- Bi2O2Te (I4/mmm): SCAN calculated band-gap energy 0.00 eV
- InSbSTe2 (R3m): HSEsol calculated band-gap energy 0.24 eV